DFT results

formula  symmetry  theory  remark  formation energy [eV/atom]  experiment
Hf3 N2 Zr1  Cc  r2SCAN+D3(BJ)-ATM  doubtful: it includes the strain energy of another functional's geometry  -1.4  -
ZrHf3Si4  Pm  r²SCAN  -  -0.9  -
LiBO2  P3m1  SevenNet-l3i5 (machine-learned potential)  -  -2.0  LiBO2 (P21/c): formation enthalpy -1019.2 kJ/mol (298.15 K)
Al4 C4 Hf1  P-3m1  PBE  -  -0.3  -
B5 Ga1 N4 P2  Amm2  LDA  doubtful: it includes the strain energy of another functional's geometry  -0.4  -
C1 N1 Ta2  C2/m  PBE  -  -0.8  -
Li1 O3 Sn1  P4mm  PBE  -  -1.1  -
Hf1 Pb1 Se8 Ta2  Cm  r²SCAN  doubtful: it includes the strain energy of another functional's geometry  -0.8  -
Ti2PdNiSi2  P21/m  WC  doubtful: it includes the strain energy of another functional's geometry  -0.9  -
Nb1 O6 Pb2 Y1  Fm-3m  PBEsol  -  -2.3  -
Pd1 Se1  F-43m  SCAN  doubtful: it includes the strain energy of another functional's geometry  -0.1  -
Sn3CdHgSe5  Cm  PET-MAD-S 1.6 (machine-learned potential)  -  -0.4  -